2×1-reconstructed Si(100) slab with both atoms of every dimer singly Cl-terminated, F atom (in F5Ta; bonded to Ta, and to Si of the surface) of reacted TaF5 (turned into ClF5Ta (with Cl from the slab, on Si)), coverage 0.85 per nm²
functional: r2SCAN ΔSCF on r2SCAN+rVV10 geometries
remark: its lab check passed, but had no case like this; other products may be lower
F 1s core-level binding energy (CLBE, from the surface's pre-adsorption vacuum level, aligned to one measured peak): 692.19 eV

monolayer MoS₂ capped with amorphous SiO₂, added F atom (bonded to 3 Mo at 2.20 Å; 1.9 Å into the monolayer MoS2 from the interface) at an S vacancy with added 2 F (charge 0; 0.8 Å into the monolayer MoS2 from the interface) in a stack
functional: r2SCAN ΔSCF on HSE06+D3(BJ) geometries
remark: atoms' shifts narrowly missed their lab check; one small model of the interface
F 1s core binding energy relative to E_V of monolayer MoS₂, with one-line calibration to experiment: 684.93 eV

bare anatase TiO2(101), F atom (bonded to C; one of 3 alike) of intact adsorbed CF3COOH, coverage 0.86 per nm²
functional: r2SCAN ΔSCF on r2SCAN+rVV10 geometries
remark: its lab check passed, but had no case like this
F 1s core-level binding energy (CLBE, from the surface's pre-adsorption vacuum level, aligned to one measured peak): 693.68 eV

a-SiO₂ (4.1 F/nm²), F atom (bonded to Hf; one of 4 alike) of intact adsorbed HfF4, coverage 0.69 per nm²
functional: r2SCAN ΔSCF on r2SCAN+rVV10 geometries
remark: its lab check passed, but had no case like this; one small patch, and a learned potential made the glass; the surface is metastable, as it has a lower form
F 1s core-level binding energy (CLBE, from the surface's pre-adsorption vacuum level, aligned to one measured peak): 690.99 eV

amorphous HfO2 on amorphous In2O3, added F atom (bonded to 2 In at 2.34 to 2.37 Å with an angle of 115°; 6.6 Å into the amorphous In2O3 from the interface) at an O vacancy with added 2 F (charge 0; 5.5 Å into the amorphous In2O3 from the interface) in a stack
functional: HSE06 ΔSCF
remark: atoms' shifts narrowly missed their lab check; one small model of the interface; includes a wider rearrangement of the stack
F 1s core level to amorphous In₂O₃ VBM energy separation (calibrated to one measured peak): 682.06 eV

a-Si₂N₂O whose surface holds 1.7 NH₂, 3.4 OH and 3.4 NH per nm², F atom (bonded to Hf; one of 2 alike) of intact adsorbed HfF4, coverage 0.85 per nm²
functional: r2SCAN ΔSCF on r2SCAN+rVV10 geometries
remark: its lab check passed, but had no case like this; one small patch, and a learned potential made the glass; the surface is metastable, as it has a lower form
F 1s core-level binding energy (CLBE, from the surface's pre-adsorption vacuum level, aligned to one measured peak): 689.51 eV

(0001)-oriented AlN with three-quarters of a monolayer of fluorine atoms, referenced to the topmost aluminum layer, F atom (bonded to Al of the surface) of reacted CF2 (split into C (on Al and N) and 2 × F (on Al)), coverage 1.00 per nm²
functional: HSE06 ΔSCF on r2SCAN+rVV10 geometries
remark: its lab check passed, but had no case like this; the slab has an unscreened polarization field; the slab's own field lowers the top's lines by roughly 0.55 eV against the substrate's; other products may be lower
F 1s core-level binding energy (CLBE, from the surface's pre-adsorption vacuum level, aligned to one measured peak): 690.55 eV

film of SiO₂ on (110) Si₀.₇₅Ge₀.₂₅ fully strained to Si, added F atom (bonded to 1 Si at 1.58 Å; 5.8 Å into the amorphous SiO2 from the interface) at an O dangling bond (backed by one Si) with F in place of the O (charge 0; 5.8 Å into the amorphous SiO2 from the interface) in a stack
functional: r2SCAN ΔSCF on HSE06 geometries
remark: atoms' shifts narrowly missed their lab check; one small model of the interface
F 1s BE referenced to the Si₀.₇₅Ge₀.₂₅ VBM (calibrated to a single experimental peak): 686.89 eV

pristine InP(110), F atom (bonded to P of the surface; one of 2 alike) of reacted NF3 (split into N (on In and P), 2 × F (on P) and F (on In)), coverage 0.68 per nm²
functional: HSE06 ΔSCF on r2SCAN+rVV10 geometries
remark: its lab check passed, but had no case like this; other products may be lower
F 1s core-level binding energy (CLBE, from the surface's pre-adsorption vacuum level, aligned to one measured peak): 690.87 eV

fluorinated (-111) face of monoclinic-phase HfO₂ carrying 18.3 fluorine atoms per square nanometer, surface F atom (bonded to Hf, and to Hf of the adsorbate; 0.4 Å above the adsorbate-free surface's top heavy atom) beside intact adsorbed Hf(NEtMe)4, coverage 0.76 per nm²
functional: PBEsol ΔSCF on r2SCAN+rVV10 geometries
remark: its lab check passed, but had no case like this; the surface is metastable, as it has a lower form; a bond of the surface opens
F 1s core-level binding energy (CLBE, from the surface's pre-adsorption vacuum level, aligned to one measured peak): 691.86 eV

monoclinic HfO2(010) between Pt(111) electrodes, added F atom (bonded to 2 Hf at 2.13 Å and 1 Pt at 2.24 Å; 1.9 Å into the monoclinic HfO2(010) from the electrode's outer plane) at interstitial F (1.9 Å into the monoclinic HfO2(010) from the electrode's outer plane) in a stack
functional: LAK ΔSCF on r2SCAN geometries
remark: atoms' shifts narrowly missed their lab check; one small model of the interface; the oxide's binding energies are probably too high
Fermi-level-referenced F 1s binding energy (calibrated with one measured line): 684.91 eV

Ta(110) (clean surface), F atom (in FS; bonded to S) of reacted SF6 (split into FS (on Ta) and 5 × F (on Ta)), coverage 0.81 per nm²
functional: PBEsol ΔSCF on r2SCAN+rVV10 geometries
remark: its lab check passed, but had no case like this; other products may be lower
F 1s core-level binding energy relative to E_F (calibrated against one experimental peak): 683.58 eV

bare monoclinic ZrO2(-111), F atom (in F4W; bonded to W; one of 2 alike) of the adsorbed product of the step WF5* → WF4* + F* (earlier: WF6 dissociates at its bond to F), coverage 0.75 per nm²
functional: PBEsol ΔSCF on r2SCAN+rVV10 geometries
remark: its lab check passed, but had no case like this; the product may have lower forms
F 1s core-level binding energy (CLBE, from the surface's pre-adsorption vacuum level, aligned to one measured peak): 690.64 eV

bare β-Si3N4(0001), F atom (bonded to Si of the surface; one of 3 alike) of reacted ClF3 (split into Cl (on N) and 3 × F (on Si)), coverage 0.67 per nm²
functional: PBEsol ΔSCF on r2SCAN+rVV10 geometries
remark: its lab check passed, but had no case like this; the surface is metastable, as it has a lower form; other products may be lower
F 1s core-level binding energy (CLBE, from the surface's pre-adsorption vacuum level, aligned to one measured peak): 691.16 eV

bare Ge(100) in the p(2×2) buckled-dimer reconstruction, F atom (bonded to Ge of the surface; one of 2 alike) of the adsorbed product of the step WF5* → WF4* + F* (earlier: WF6 dissociates at its bond to F), coverage 0.78 per nm²
functional: HSE06 ΔSCF on r2SCAN+rVV10 geometries
remark: its lab check passed, but had no case like this; the product may have lower forms; less sure, as electrons probably drifted into a level that the hole pulls down
F 1s core-level binding energy (CLBE, from the surface's pre-adsorption vacuum level, aligned to one measured peak): 688.40 eV

clean (0001)-oriented α-Al₂O₃ surface, F atom (bonded to Al of the surface; F-surface Al 1.64 Å) of the adsorbed product of the step WF5* → WF4* + F* (earlier: WF6 dissociates at its bond to F), coverage 0.73 per nm²
functional: PBEsol ΔSCF on r2SCAN+rVV10 geometries
remark: its lab check passed, but had no case like this; the product may have lower forms
F 1s core-level binding energy (CLBE, from the surface's pre-adsorption vacuum level, aligned to one measured peak): 689.52 eV

clean (0001) surface of hexagonal La₂O₃, F atom (in C4F3; bonded to C; F-C 1.36 Å; one of 2 alike) of reacted hexafluorobutadiene (split into 3 × F (on La) and C4F3 (on La and O)), coverage 0.83 per nm²
functional: PBEsol ΔSCF on r2SCAN+rVV10 geometries
remark: its lab check passed, but had no case like this; other products may be lower; a little less sure, as it converged slowly
F 1s core-level binding energy (CLBE, from the surface's pre-adsorption vacuum level, aligned to one measured peak): 691.41 eV

Al2O3 on cation-terminated In0.5Ga0.5As(001), added F atom (bonded to 1 Ga at 1.87 Å and 1 Al at 2.10 Å with an angle of 120°; 0.5 Å into the amorphous Al2O3 from the interface) at a Ga dangling bond (backed by two As and one O) with added F (charge 0; at the interface) in a stack
functional: HSE06 ΔSCF
remark: atoms' shifts narrowly missed their lab check; one small model of the interface; the alloy is an ordered stand-in
F 1s BE referenced to the In₀.₅Ga₀.₅As VBM (calibrated to a single experimental peak): 683.74 eV

Ru(0001) surface with a 1/4 ML p(2×2) oxygen adlayer in hcp hollow sites, F atom (bonded to S; one of 2 alike) of intact adsorbed SF4, coverage 0.99 per nm²
functional: PBEsol ΔSCF on r2SCAN+rVV10 geometries
remark: its lab check passed, but had no case like this; at best metastable, as a reacted form is lower; a bond of the surface opens
F 1s core-level binding energy relative to E_F (calibrated against one experimental peak): 684.82 eV

pristine Si₀.₅Ge₀.₅(100) with buckled dimers in a p(2×2) arrangement, F atom (bonded to Si of the surface) of reacted BF3 (split into BF2 (on Ge) and F (on Si)), coverage 0.82 per nm²
functional: r2SCAN ΔSCF on r2SCAN+rVV10 geometries
remark: its lab check passed, but had no case like this; one random arrangement of the alloy; other products may be lower
F 1s core-level binding energy (CLBE, from the surface's pre-adsorption vacuum level, aligned to one measured peak): 690.36 eV

Mo(110) (clean surface), F atom (in C2H6FSi; bonded to Si, and to Mo of the surface) of reacted SiMe3F (split into C2H6FSi (on Mo) and CH3 (on Mo)), coverage 0.89 per nm²
functional: PBEsol ΔSCF on r2SCAN+rVV10 geometries
remark: its lab check passed, but had no case like this; other products may be lower
F 1s core-level binding energy relative to E_F (calibrated against one experimental peak): 685.52 eV

bare C54-phase TiSi₂(001), F atom (bonded to Si and Ti of the surface) of reacted SF4 (split into S (on Si and Ti), 3 × F (on Ti) and F (on Si and Ti)), coverage 0.64 per nm²
functional: r2SCAN ΔSCF on r2SCAN+rVV10 geometries
remark: its lab check passed, but had no case like this; the thin slab distorts; the surface is metastable, as it has a lower form; other products may be lower
F 1s core-level binding energy relative to E_F (calibrated against one experimental peak): 685.16 eV

pristine GaAs(110), F atom (bonded to C; F-C 1.40 Å; one of 2 alike) of intact adsorbed hexafluorobutadiene, coverage 0.74 per nm²
functional: r2SCAN ΔSCF on r2SCAN+rVV10 geometries
remark: its lab check passed, but had no case like this
F 1s core-level binding energy (CLBE, from the surface's pre-adsorption vacuum level, aligned to one measured peak): 690.84 eV

monolayer MoS₂ capped with amorphous HfO₂, added F atom (bonded to 2 Hf at 2.07 to 2.18 Å with an angle of 100°; 1.0 Å into the amorphous HfO2 from the interface) at an O vacancy with added F (charge +1; 1.0 Å into the amorphous HfO2 from the interface) in a stack
functional: r2SCAN ΔSCF on HSE06+D3(BJ) geometries
remark: atoms' shifts narrowly missed their lab check; one small model of the interface
F 1s core binding energy relative to E_V of monolayer MoS₂, with one-line calibration to experiment: 684.10 eV